DFT results

Li2Mn(O2)(PO4) (space group P42/m, No. 84)
functional: r²SCAN+U
computed lowest direct bandgap: 1.23 eV